Relaxed structures from a DFT study of W substituting for Cu at the coincidence interface of Al-terminated θ-CuAl2(001) with N-terminated WC-type TaN(0001)

They can include metastable forms and reference structures, such as a clean host or a free molecule. Learned potentials proposed many of the starting structures, and made any amorphous part.

A periodic cell (Al70Cu34N60Ta45W), relaxed in r2SCAN with the first 48 atoms held:
210
Lattice="6.0007 6.0007 0 -12.0015 6.0007 0 1.5852 -1.3009 23.6396" pbc="T T T"
Al -7.888 7.92 0.048
Al -6.101 5.564 0.121
Cu -2.649 1.955 0.207
Cu -4.348 3.861 0.344
Cu -5.014 10.534 0.313
Cu 1.982 3.506 0.373
Ta 2.414 3.296 19.545
Ta -8.792 6.501 19.523
Ta 0.441 1.294 19.583
Ta -2.379 2.1 19.61
Ta -5.167 2.895 19.628
Ta -8.007 3.704 19.608
Ta -0.363 4.107 19.622
Ta 4.445 5.267 19.611
Ta -6.003 5.741 19.588
Ta 1.62 6.073 19.624
Ta -3.972 7.672 19.572
Ta -6.811 8.509 19.629
Ta -4.737 10.483 19.587
Ta -3.17 4.881 19.679
Ta -1.151 6.881 19.659
N 3.539 2.09 20.931
N -4.884 4.519 20.934
N -5.588 7.357 20.91
N 1.65 0.088 20.95
N -1.157 0.886 21.026
N -3.944 1.644 20.988
N 0.851 2.896 20.973
N -1.916 3.66 20.967
N 5.71 4.121 21.015
N 2.834 4.846 21.013
N -7.643 5.353 20.952
N 0.045 5.705 20.963
N -2.757 6.54 20.968
N -3.585 9.213 20.992
N -0.752 8.518 21.182
Al 0.135 -0.305 21.998
Al -0.708 2.571 22.012
Al -6.489 4.3 21.966
Al 3.184 6.413 22.008
Al -2.411 8.03 22.04
Al -5.239 8.851 21.987
Al 2.431 3.262 22.124
Cu -4.394 6.072 22.137
Al -8.789 6.513 22.086
Al 0.871 7.958 22.419
Cu -2.256 4.601 22.759
Al 0.235 5.35 22.809
Cu -0.253 2.548 0.226
Cu -1.975 4.664 0.649
Cu 0.561 7.697 0.603
Cu 4.315 4.392 0.692
Cu -8.525 5.09 0.69
Cu -5.418 7.969 0.742
Al -10.36 6.796 1.011
Al 2.244 5.899 1.372
Al -3.932 6.032 1.692
Al -3.304 8.873 1.688
Al -1.114 0.68 1.786
Al -1.32 6.848 2.02
Al 0.098 4.186 2.123
Al -6.042 3.746 2.191
Al -3.213 2.656 2.32
Al -7.238 6.679 2.296
Al -8.947 8.697 2.413
Al -6.029 9.84 2.413
Cu 0.757 1.846 3.026
Cu -8.187 4.567 3.125
Cu -2.228 4.765 3.088
Cu 0.762 7.519 3.147
Cu 3.841 4.815 3.193
Cu -5.159 7.642 3.178
Al -1.256 2.636 4.285
Al -9.289 6.648 4.259
Al 5.831 5.706 4.431
Al -3.159 6.731 4.374
Al 2.796 6.688 4.43
Al -1.261 8.589 4.434
Al -4.234 9.725 4.402
Al -4.382 3.685 4.454
Al 1.702 3.782 4.518
Al -6.189 5.58 4.479
Al -0.212 5.617 4.479
Al -7.325 8.6 4.541
Cu -2.29 4.649 5.481
Cu -8.274 4.681 5.542
Cu -5.21 7.692 5.541
Cu 0.758 1.681 5.566
Cu 3.78 4.7 5.689
Cu 0.733 7.598 5.675
Al -3.221 2.62 6.587
Al -4.336 5.559 6.625
Al -0.333 3.585 6.672
Al -10.283 5.761 6.712
Al -7.3 6.745 6.737
Al -3.143 8.584 6.706
Al -1.257 0.755 6.776
Al 2.729 2.658 6.843
Al -6.329 3.659 6.77
Al 1.716 5.416 6.847
Al -1.247 6.472 6.834
Al -6.258 9.714 6.806
Cu -5.183 7.697 7.925
Cu -2.293 4.528 8.012
Cu -8.389 4.698 7.987
Al 0.77 7.507 8.282
Cu -4.527 3.834 8.592
Al 0.518 1.851 8.826
Al -2.308 2.2 9.004
W 0.134 4.625 9.004
Al 4.552 5.163 8.956
Al -8.908 6.851 9.021
Al -4.815 10.392 8.958
Al -6.271 5.689 9.076
Al -3.626 6.237 9.072
Cu -6.996 8.63 9.216
Cu -3.196 8.627 9.199
Cu -6.806 3.211 9.267
Cu 2.536 3.354 9.276
Cu 2.269 5.965 9.325
Cu -1.306 6.764 9.337
Al 0.058 -0.246 11.181
Al -0.752 2.633 11.2
Al -9.152 4.89 11.15
Al -1.485 5.215 11.244
Al -7.17 6.928 11.248
Al 0.509 7.269 11.201
Al -5.15 8.9 11.177
Al 2.034 1.719 11.264
Al 4.067 3.7 11.254
Al 1.278 4.498 11.306
Al 3.254 6.618 11.344
Al -2.284 8.043 11.291
Al -6.291 4.107 11.362
Al -4.376 6.03 11.41
N -1.128 0.925 12.307
N 0.867 2.89 12.348
N 2.879 4.894 12.334
N -7.584 5.296 12.319
N -10.358 6.1 12.315
N -5.551 7.323 12.312
N -8.35 8.096 12.339
N -3.543 9.298 12.32
N -6.339 10.114 12.309
N -1.881 3.722 12.381
N -4.813 4.54 12.431
N 0.066 5.719 12.394
N -2.736 6.484 12.354
N 2.014 7.645 12.384
N -0.732 8.477 12.359
Ta 0.438 1.305 13.797
Ta -2.366 2.126 13.766
Ta -5.138 2.896 13.788
Ta 2.455 3.297 13.81
Ta -7.963 3.697 13.807
Ta -0.344 4.104 13.822
Ta -3.152 4.88 13.785
Ta 4.451 5.309 13.797
Ta -5.973 5.709 13.823
Ta 1.649 6.098 13.826
Ta -8.765 6.495 13.792
Ta -1.148 6.894 13.83
Ta -3.953 7.705 13.808
Ta -6.75 8.507 13.796
Ta -4.758 10.504 13.783
N 1.633 0.097 15.225
N -1.167 0.908 15.231
N -3.96 1.705 15.242
N 3.642 2.101 15.227
N 0.84 2.898 15.24
N -1.963 3.704 15.239
N 5.641 4.104 15.228
N -4.763 4.502 15.241
N 2.85 4.903 15.242
N -7.572 5.295 15.239
N -2.762 6.495 15.249
N -5.561 7.309 15.24
N -3.563 9.301 15.234
N 0.037 5.708 15.267
N -0.758 8.501 15.251
Ta 0.431 1.296 16.687
Ta -2.364 2.099 16.701
Ta -5.163 2.897 16.712
Ta 2.438 3.299 16.686
Ta -7.959 3.689 16.701
Ta -0.366 4.099 16.713
Ta -3.164 4.895 16.719
Ta 4.441 5.3 16.698
Ta -5.963 5.696 16.701
Ta 1.639 6.101 16.714
Ta -8.766 6.494 16.675
Ta -1.162 6.896 16.725
Ta -3.96 7.69 16.698
Ta -6.762 8.5 16.694
Ta -4.764 10.494 16.688
N 1.619 0.097 18.1
N -1.172 0.895 18.122
N -3.972 1.703 18.144
N 3.628 2.104 18.098
N 0.825 2.893 18.111
N 5.633 4.098 18.127
N 2.841 4.902 18.124
N -7.576 5.297 18.112
N 0.03 5.703 18.149
N -5.585 7.311 18.113
N -0.767 8.502 18.149
N -3.567 9.293 18.117
N -1.977 3.699 18.151
N -4.772 4.5 18.151
N -2.76 6.48 18.152

A periodic cell (Al70Cu34N60Ta45W), relaxed in r2SCAN with the first 48 atoms held:
210
Lattice="6.0007 6.0007 0 -12.0015 6.0007 0 1.5852 -1.3009 23.6396" pbc="T T T"
Al -7.888 7.92 0.048
Al -6.101 5.564 0.121
Cu -2.649 1.955 0.207
Cu -4.348 3.861 0.344
Cu -5.014 10.534 0.313
Cu 1.982 3.506 0.373
Ta 2.414 3.296 19.545
Ta -8.792 6.501 19.523
Ta 0.441 1.294 19.583
Ta -2.379 2.1 19.61
Ta -5.167 2.895 19.628
Ta -8.007 3.704 19.608
Ta -0.363 4.107 19.622
Ta 4.445 5.267 19.611
Ta -6.003 5.741 19.588
Ta 1.62 6.073 19.624
Ta -3.972 7.672 19.572
Ta -6.811 8.509 19.629
Ta -4.737 10.483 19.587
Ta -3.17 4.881 19.679
Ta -1.151 6.881 19.659
N 3.539 2.09 20.931
N -4.884 4.519 20.934
N -5.588 7.357 20.91
N 1.65 0.088 20.95
N -1.157 0.886 21.026
N -3.944 1.644 20.988
N 0.851 2.896 20.973
N -1.916 3.66 20.967
N 5.71 4.121 21.015
N 2.834 4.846 21.013
N -7.643 5.353 20.952
N 0.045 5.705 20.963
N -2.757 6.54 20.968
N -3.585 9.213 20.992
N -0.752 8.518 21.182
Al 0.135 -0.305 21.998
Al -0.708 2.571 22.012
Al -6.489 4.3 21.966
Al 3.184 6.413 22.008
Al -2.411 8.03 22.04
Al -5.239 8.851 21.987
Al 2.431 3.262 22.124
Cu -4.394 6.072 22.137
Al -8.789 6.513 22.086
Al 0.871 7.958 22.419
Cu -2.256 4.601 22.759
Al 0.235 5.35 22.809
Cu -0.281 2.633 0.22
Cu 0.593 7.707 0.585
Cu 4.351 4.421 0.697
Cu -1.961 4.723 0.662
Cu -8.518 5.243 0.712
Cu -5.347 8.012 0.723
Al -10.375 6.863 1.036
Al 2.304 5.951 1.434
Al -3.883 6.075 1.71
Al -3.235 9.011 1.679
Al -1.043 0.761 1.781
Al 0.167 4.303 2.106
Al -1.249 7.036 2.053
Al -2.96 2.868 2.312
Al -5.903 3.922 2.257
Al -7.108 6.827 2.307
Al -8.866 8.814 2.407
Al -5.937 9.947 2.426
Cu 0.854 2.002 3.058
Cu -8.063 4.724 3.115
Cu -2.038 4.962 3.15
Cu 0.933 7.754 3.089
Cu 3.965 4.935 3.192
Cu -5.02 7.79 3.18
Al -9.185 6.813 4.27
Al 3.004 6.917 4.326
Al -1.078 2.879 4.416
Al -4.114 3.978 4.44
Al 5.983 5.901 4.404
Al -3.01 6.92 4.387
Al -1.112 8.777 4.443
Al -4.106 9.909 4.397
Al 1.861 3.978 4.525
Al -6.015 5.782 4.495
Al -0.002 5.857 4.463
Al -7.211 8.743 4.545
Cu -8.128 4.877 5.504
Cu 0.912 1.899 5.632
Cu -2.026 4.914 5.589
Cu 3.957 4.899 5.647
Cu -5.048 7.895 5.562
Cu 0.96 7.924 5.588
Al -2.974 2.936 6.626
Al -6.061 3.963 6.704
Al -10.167 5.9 6.73
Al -4.07 5.854 6.689
Al 1.998 5.926 6.672
Al -7.141 6.974 6.746
Al -2.954 8.787 6.722
Al -1.12 0.93 6.762
Al 0.066 3.933 6.836
Al -0.921 6.78 6.848
Al -6.159 9.889 6.784
Al 2.893 2.921 6.9
Cu -8.169 4.913 7.887
Cu -5.002 7.981 7.983
Cu -1.87 4.884 8.179
Al 1.062 7.963 8.296
Cu -4.17 4.207 8.665
Al 3.806 5.159 8.789
Al 0.482 1.164 8.967
Al -2.32 2.05 9.009
W 0.993 5.512 9.007
Al -4.8 10.467 8.957
Cu -6.565 3.546 9.114
Al -6.079 5.954 9.072
Al -8.793 6.887 9.059
Cu -7.005 8.778 9.136
Al -3.399 6.581 9.153
Cu -2.92 8.975 9.235
Cu 2.325 3.161 9.32
Cu -0.29 3.443 9.339
Cu -1.059 7.08 9.339
Al -1.505 5.184 11.125
Al -5.172 8.868 11.149
Al 3.999 3.659 11.222
Al -9.173 4.872 11.167
Al 5.965 5.667 11.196
Al 3.09 6.473 11.174
Al 0.503 7.175 11.246
Al 2.002 1.653 11.29
Al -6.314 4.079 11.348
Al 1.233 4.425 11.314
Al -7.2 6.887 11.272
Al -2.315 8.008 11.313
Al -0.891 2.456 11.361
Al -4.388 6.001 11.384
N -1.202 0.841 12.318
N 2.839 4.845 12.338
N -7.601 5.261 12.318
N -10.392 6.053 12.318
N -5.577 7.302 12.312
N -8.377 8.061 12.343
N -0.749 8.451 12.334
N -3.577 9.261 12.321
N -6.382 10.071 12.301
N 0.82 2.836 12.351
N -1.922 3.709 12.372
N -4.834 4.519 12.418
N 0.004 5.647 12.399
N -2.758 6.45 12.361
N 2.003 7.591 12.369
Ta 0.41 1.263 13.805
Ta -2.407 2.081 13.761
Ta -5.16 2.867 13.774
Ta 2.425 3.261 13.811
Ta -0.379 4.069 13.824
Ta -3.174 4.853 13.778
Ta 4.415 5.275 13.796
Ta -5.991 5.683 13.818
Ta 1.62 6.059 13.818
Ta -8.786 6.463 13.798
Ta -1.173 6.861 13.824
Ta -3.977 7.678 13.807
Ta -6.776 8.481 13.794
Ta -1.981 9.669 13.803
Ta -4.783 10.472 13.783
N 1.614 0.071 15.226
N -1.191 0.88 15.232
N -3.983 1.677 15.233
N 3.623 2.077 15.227
N 0.817 2.869 15.242
N -1.987 3.677 15.239
N 5.622 4.08 15.229
N -4.781 4.478 15.235
N 2.825 4.876 15.241
N -7.587 5.272 15.237
N -2.78 6.472 15.248
N -5.579 7.288 15.239
N -0.774 8.479 15.243
N -3.58 9.278 15.233
N 0.014 5.681 15.265
Ta 0.416 1.278 16.688
Ta -2.38 2.081 16.699
Ta -5.177 2.882 16.708
Ta 2.422 3.282 16.686
Ta -7.971 3.674 16.7
Ta -0.381 4.081 16.712
Ta -3.177 4.878 16.716
Ta 4.426 5.283 16.697
Ta -5.974 5.68 16.699
Ta 1.623 6.084 16.712
Ta -8.778 6.477 16.676
Ta -1.174 6.881 16.722
Ta -3.972 7.674 16.697
Ta -6.775 8.484 16.694
Ta -4.777 10.477 16.688
N 1.612 0.087 18.101
N -1.18 0.885 18.122
N -3.98 1.693 18.143
N 3.621 2.095 18.098
N 0.818 2.884 18.111
N -1.985 3.69 18.15
N 5.626 4.089 18.127
N -4.779 4.49 18.15
N 2.832 4.893 18.123
N -7.582 5.288 18.112
N 0.022 5.694 18.148
N -5.592 7.302 18.112
N -0.774 8.493 18.147
N -3.573 9.285 18.116
N -2.768 6.471 18.151

A periodic cell (Al70Cu34N60Ta45W), relaxed in r2SCAN with the first 48 atoms held:
210
Lattice="6.0007 6.0007 0 -12.0015 6.0007 0 1.5852 -1.3009 23.6396" pbc="T T T"
Al -7.888 7.92 0.048
Al -6.101 5.564 0.121
Cu -2.649 1.955 0.207
Cu -4.348 3.861 0.344
Cu -5.014 10.534 0.313
Cu 1.982 3.506 0.373
Ta 2.414 3.296 19.545
Ta -8.792 6.501 19.523
Ta 0.441 1.294 19.583
Ta -2.379 2.1 19.61
Ta -5.167 2.895 19.628
Ta -8.007 3.704 19.608
Ta -0.363 4.107 19.622
Ta 4.445 5.267 19.611
Ta -6.003 5.741 19.588
Ta 1.62 6.073 19.624
Ta -3.972 7.672 19.572
Ta -6.811 8.509 19.629
Ta -4.737 10.483 19.587
Ta -3.17 4.881 19.679
Ta -1.151 6.881 19.659
N 3.539 2.09 20.931
N -4.884 4.519 20.934
N -5.588 7.357 20.91
N 1.65 0.088 20.95
N -1.157 0.886 21.026
N -3.944 1.644 20.988
N 0.851 2.896 20.973
N -1.916 3.66 20.967
N 5.71 4.121 21.015
N 2.834 4.846 21.013
N -7.643 5.353 20.952
N 0.045 5.705 20.963
N -2.757 6.54 20.968
N -3.585 9.213 20.992
N -0.752 8.518 21.182
Al 0.135 -0.305 21.998
Al -0.708 2.571 22.012
Al -6.489 4.3 21.966
Al 3.184 6.413 22.008
Al -2.411 8.03 22.04
Al -5.239 8.851 21.987
Al 2.431 3.262 22.124
Cu -4.394 6.072 22.137
Al -8.789 6.513 22.086
Al 0.871 7.958 22.419
Cu -2.256 4.601 22.759
Al 0.235 5.35 22.809
Cu -0.276 2.575 0.198
Cu 0.625 7.671 0.595
Cu 4.353 4.388 0.728
Cu -1.928 4.653 0.658
Cu -8.536 5.214 0.675
Cu -5.372 7.989 0.701
Al -10.398 6.838 1.046
Al 2.31 5.882 1.428
Al -3.221 8.923 1.589
Al -3.86 6.021 1.669
Al -1.072 0.72 1.862
Al -1.248 6.915 2.012
Al -5.891 3.768 2.212
Al 0.199 4.144 2.162
Al -3.057 2.741 2.311
Al -7.17 6.77 2.291
Al -8.925 8.746 2.429
Al -5.936 9.877 2.424
Cu -8.043 4.596 3.026
Cu -2.062 4.826 3.108
Cu 0.895 7.556 3.109
Cu -5.029 7.677 3.093
Cu 0.847 1.828 3.165
Cu 3.963 4.818 3.272
Al -9.186 6.683 4.283
Al -3.05 6.78 4.35
Al -4.068 9.747 4.31
Al -1.135 2.685 4.376
Al -4.193 3.771 4.426
Al -6.014 5.629 4.374
Al 2.944 6.749 4.384
Al -1.136 8.633 4.414
Al -0.059 5.685 4.494
Al 5.996 5.703 4.511
Al 1.835 3.793 4.621
Al -7.226 8.645 4.551
Cu -8.097 4.747 5.408
Cu -5.102 7.71 5.445
Cu -2.114 4.737 5.503
Cu 0.898 7.695 5.627
Cu 0.877 1.709 5.737
Cu 3.939 4.736 5.764
Al -3.101 2.792 6.61
Al -4.147 5.634 6.642
Al -3.059 8.701 6.611
Al -6.081 3.765 6.683
Al -10.097 5.612 6.739
Al -7.161 6.781 6.662
Al -1.221 0.837 6.756
Al -0.158 3.787 6.761
Al 1.845 5.668 6.773
Al -1.185 6.734 6.788
Al -5.994 9.669 6.845
Al 2.947 2.65 6.908
Cu -8.043 4.756 7.78
Cu -5.093 7.623 7.808
Cu -2.132 4.733 8.02
Al 0.946 7.752 8.245
Al 0.696 1.784 8.415
Al 3.878 4.862 8.419
Cu -4.351 4.007 8.704
Al -2.265 2.202 8.998
Al -5.615 11.244 9.014
Al -6.105 5.734 9.054
Al -8.864 6.607 9.08
Al -3.3 6.679 9.05
W -3.76 9.423 9.1
Cu -6.804 8.67 9.221
Cu -0.862 9.17 9.176
Cu 2.461 3.152 9.345
Cu -0.211 3.928 9.308
Cu 1.782 5.799 9.301
Cu -0.861 6.521 9.306
Al -2.35 8.111 11.144
Al 4.02 3.658 11.222
Al -9.192 4.847 11.243
Al 3.133 6.586 11.24
Al -7.177 6.913 11.243
Al -5.151 8.91 11.236
Al 2.052 1.706 11.284
Al -0.863 2.585 11.287
Al -6.312 4.104 11.322
Al 1.251 4.457 11.258
Al -1.543 5.244 11.266
Al -4.389 6.033 11.341
Al 0.47 7.253 11.251
Al 5.982 5.734 11.397
N -1.202 0.918 12.311
N 0.831 2.862 12.347
N 2.861 4.877 12.332
N -7.595 5.288 12.316
N -10.371 6.095 12.332
N -2.759 6.501 12.322
N -5.57 7.314 12.315
N -0.773 8.477 12.318
N -6.379 10.088 12.333
N -1.925 3.727 12.397
N -4.831 4.546 12.408
N 0.043 5.676 12.376
N 1.994 7.637 12.382
N -8.357 8.078 12.363
N -3.574 9.294 12.454
Ta 0.417 1.3 13.816
Ta -2.402 2.116 13.772
Ta -5.161 2.894 13.773
Ta 2.433 3.288 13.811
Ta -0.368 4.095 13.825
Ta -3.178 4.88 13.778
Ta 4.416 5.299 13.811
Ta -5.985 5.702 13.815
Ta 1.627 6.085 13.817
Ta -8.777 6.488 13.809
Ta -1.173 6.892 13.811
Ta -3.967 7.695 13.815
Ta -6.771 8.497 13.811
Ta -1.974 9.687 13.816
Ta -4.772 10.491 13.819
N 1.618 0.095 15.239
N -1.188 0.902 15.239
N -3.981 1.698 15.237
N 3.627 2.095 15.236
N 0.822 2.893 15.245
N -1.983 3.699 15.241
N 5.622 4.098 15.243
N -4.777 4.495 15.236
N 2.828 4.896 15.245
N -7.581 5.29 15.246
N -2.774 6.489 15.249
N -5.575 7.301 15.248
N -0.77 8.494 15.247
N 0.019 5.702 15.26
N -3.575 9.294 15.252
Ta 0.419 1.293 16.693
Ta -2.378 2.096 16.702
Ta -5.174 2.893 16.708
Ta 2.425 3.296 16.689
Ta -7.966 3.685 16.706
Ta -0.379 4.096 16.713
Ta -3.174 4.891 16.716
Ta 4.428 5.297 16.703
Ta -5.971 5.691 16.701
Ta 1.626 6.098 16.712
Ta -8.775 6.49 16.681
Ta -1.171 6.892 16.72
Ta -3.969 7.684 16.702
Ta -6.772 8.495 16.7
Ta -4.774 10.49 16.699
N 1.613 0.096 18.105
N -1.179 0.894 18.125
N -3.979 1.7 18.144
N 3.621 2.102 18.101
N 0.818 2.892 18.113
N 5.626 4.096 18.132
N 2.833 4.9 18.125
N -7.58 5.294 18.115
N 0.024 5.701 18.149
N -5.591 7.308 18.116
N -0.772 8.498 18.149
N -3.571 9.29 18.121
N -1.983 3.698 18.151
N -4.777 4.497 18.151
N -2.765 6.477 18.153

A slab (Al70Cu34N60Ta45W), relaxed in r2SCAN with the first 48 atoms held:
210
Lattice="6.0007 6.0007 0 -12.0015 6.0007 0 0 0 35.67" pbc="T T F"
Ta 0.441 1.294 13.439
Ta 2.414 3.296 13.401
Ta -6.003 5.741 13.444
Ta -8.792 6.501 13.379
Ta -3.972 7.672 13.428
Ta -4.737 10.483 13.443
Ta -2.379 2.1 13.466
Ta -5.167 2.895 13.484
Ta -0.363 4.107 13.478
Ta -3.17 4.881 13.535
Ta 4.445 5.267 13.467
Ta 1.62 6.073 13.479
Ta -1.151 6.881 13.515
Ta -6.811 8.509 13.485
Ta -2.006 9.705 13.464
N 0.851 2.896 14.829
N -1.916 3.66 14.823
N -4.884 4.519 14.79
N -7.643 5.353 14.808
N 0.045 5.705 14.819
N -10.351 6.089 14.806
N -2.757 6.54 14.824
N -5.588 7.357 14.766
N 2.057 7.645 14.844
N -8.462 8.091 14.787
N -3.585 9.213 14.848
N -1.157 0.886 14.882
N 2.834 4.846 14.869
N -6.291 10.122 14.871
N -0.752 8.518 15.038
Al -6.489 4.3 15.822
Al -5.239 8.851 15.843
Al -0.708 2.571 15.868
Al 3.184 6.413 15.864
Al -8.789 6.513 15.942
Al -2.411 8.03 15.896
Al -5.866 11.696 15.854
Al 2.431 3.262 15.98
Cu -4.394 6.072 15.993
Al 0.871 7.958 16.275
Cu -2.256 4.601 16.615
Al 0.235 5.35 16.665
Al -6.303 6.619 17.544
Al -4.516 4.263 17.617
Cu -1.063 0.654 17.703
Cu -2.762 2.56 17.84
Cu -3.429 9.233 17.809
Cu -8.434 8.206 17.868
N -1.25 0.968 6.515
N 0.751 2.969 6.51
N -2.046 3.766 6.535
N -4.841 4.563 6.535
N 2.753 4.971 6.513
N -7.643 5.363 6.508
N -0.045 5.766 6.534
N -10.449 6.167 6.499
N -2.842 6.563 6.536
N -5.645 7.365 6.512
N 1.956 7.767 6.533
N -8.447 8.169 6.498
N -0.841 8.562 6.533
N -3.644 9.365 6.512
N -6.45 10.17 6.506
Ta 0.403 1.316 7.564
Ta -2.394 2.114 7.592
Ta -5.192 2.912 7.6
Ta 2.405 3.318 7.561
Ta -0.393 4.114 7.589
Ta -3.191 4.912 7.605
Ta 4.405 5.317 7.573
Ta -5.994 5.714 7.578
Ta 1.607 6.115 7.591
Ta -8.796 6.516 7.553
Ta -1.191 6.912 7.602
Ta -3.994 7.715 7.578
Ta -6.795 8.516 7.566
Ta -1.992 9.714 7.578
Ta -4.796 10.515 7.564
N -1.177 0.893 9.141
N 0.822 2.896 9.135
N 2.827 4.899 9.139
N -7.568 5.285 9.136
N -10.377 6.09 9.124
N -5.571 7.291 9.14
N -8.372 8.095 9.124
N -3.567 9.287 9.14
N -6.373 10.092 9.134
N -1.975 3.694 9.162
N -4.768 4.488 9.163
N 0.028 5.695 9.161
N -2.766 6.486 9.165
N 2.027 7.694 9.161
N -0.768 8.487 9.162
Ta 0.423 1.292 10.541
Ta 2.426 3.295 10.535
Ta -8.775 6.49 10.525
Ta -6.774 8.494 10.546
Ta -4.773 10.489 10.542
Ta -2.374 2.093 10.57
Ta -5.172 2.892 10.581
Ta -0.375 4.093 10.568
Ta -3.172 4.889 10.588
Ta 4.429 5.293 10.554
Ta -5.972 5.692 10.555
Ta 1.628 6.094 10.569
Ta -1.17 6.891 10.585
Ta -3.97 7.686 10.554
Ta -1.968 9.687 10.557
N -1.175 0.89 11.993
N 0.82 2.891 11.978
N -1.98 3.698 12.025
N -4.778 4.498 12.026
N 2.835 4.899 11.992
N -7.58 5.293 11.98
N 0.025 5.701 12.019
N -10.387 6.095 11.968
N -2.763 6.479 12.026
N -5.59 7.309 11.982
N 2.022 7.7 12.018
N -8.379 8.103 11.964
N -0.774 8.499 12.023
N -3.571 9.291 11.986
N -6.373 10.095 11.997
Cu -10.683 7.281 17.721
Cu 2.158 6.401 18.092
Cu -0.38 3.366 18.174
Cu -6.943 3.859 18.213
Cu -3.783 6.679 18.235
Cu -6.061 9.098 18.196
Al -8.802 5.527 18.527
Al 3.867 4.603 18.858
Al -2.324 4.718 19.214
Al -1.669 7.628 19.198
Al -5.506 11.431 19.333
Al 0.303 5.609 19.537
Al 1.749 2.915 19.636
Al -4.405 2.492 19.709
Al -1.519 1.445 19.818
Al -5.581 5.42 19.804
Al -7.327 7.438 19.912
Al -4.364 8.574 19.922
Cu -0.536 3.534 20.64
Cu 2.42 6.301 20.619
Cu -9.596 6.587 20.603
Cu -6.521 3.323 20.671
Cu -3.488 6.375 20.683
Cu -6.497 9.549 20.7
Al -7.605 5.403 21.781
Al 0.407 1.435 21.865
Al -2.685 2.491 21.937
Al -1.477 5.505 21.894
Al 4.436 5.456 21.862
Al -2.53 8.446 21.915
Al -4.457 10.443 21.908
Al -4.53 4.347 22.007
Al 1.49 4.396 21.989
Al -5.665 7.34 22.026
Al 0.417 7.362 21.971
Al -8.623 8.524 22.064
Cu -0.568 3.444 23.047
Cu -6.56 3.413 23.14
Cu -3.528 6.426 23.066
Cu -9.597 6.439 23.179
Cu 2.421 6.396 23.162
Cu -6.539 9.461 23.188
Al -5.799 11.63 24.027
Al -1.674 1.564 24.148
Al -8.583 4.382 24.129
Al -2.635 4.346 24.156
Al -4.476 8.469 24.164
Al 0.433 5.363 24.253
Al -5.684 5.521 24.251
Al -1.5 7.372 24.321
Al -4.624 2.424 24.363
Al 1.441 2.458 24.394
Al 3.425 4.311 24.366
Al -7.623 7.486 24.414
Cu -3.59 6.491 25.457
Cu -0.575 3.428 25.578
Cu -6.723 3.508 25.616
Al -9.792 6.159 25.768
Al -6.28 9.686 25.913
Al 2.479 6.397 25.961
Cu -2.891 2.78 26.201
Cu -5.723 7.28 26.172
Al -0.807 0.549 26.337
Cu 1.884 4.067 26.361
Al -3.354 9.368 26.517
Cu 0.158 5.77 26.636
Al -4.756 4.579 26.743
Al -2.108 5.089 26.7
Cu -1.648 7.541 26.847
Al -7.388 5.629 26.907
W -8.269 8.124 26.926
Cu 1.012 1.9 26.977
Cu 0.92 8.076 27.093
Al 4.101 4.642 27.892
Al -3.763 6.906 27.996
Al -0.474 3.57 28.148
Al -0.889 9.373 28.27
Al -2.737 1.587 28.524
Al -9.47 6.434 28.544
Al -6.247 7.949 28.608
Al -5.057 10.325 28.552
Al 1.494 5.649 28.772
Al -0.2 0.788 28.917
Al 2.113 3.082 28.898
Al -1.08 6.297 28.933
Al -3.157 4.221 29.06
Al -5.573 5.399 29.348
